First-principles data

AlS2Se2W [Cmmm] was studied in SOGGA (remark: doubtful: the cell and its end members may not have kept one structure), where its energy of mixing from WAlS4 and WAlSe4 in the Cmmm structure equals -24.58 meV/atom.